DFT results

| formula | symmetry | theory | result |
|---|---|---|---|
| FeAuSb4 | P21/c | r2SCAN meta-GGA | formation energy 0.02 eV per atom |
| Sr3ZnAl | Cmcm, orthorhombic | r2SCAN+rVV10 | reflectance (450 nm) 56 %; reflectance (550 nm) 53 %; reflectance (633 nm) 63 %; reflectance (650 nm) 64 % |
| Mg2Te3O8 | C2/c, monoclinic | r2SCAN meta-GGA | mean Bader basin volume (Mg) 4.8 Å³; mean Bader basin volume (Te) 19.8 Å³; mean Bader basin volume (O) 15.1 Å³ |
| Sr2AlGe | P2_1/m, monoclinic | r2SCAN meta-GGA | reflectance (450 nm) 43 %; reflectance (550 nm) 41 %; reflectance (633 nm) 45 %; reflectance (650 nm) 45 % |